Calculated properties

Q: What does MACE-MPA-0 (machine-learned potential) give for TiCoNiAl3 (I4/mmm)?
A: The bulk modulus K is 156 GPa.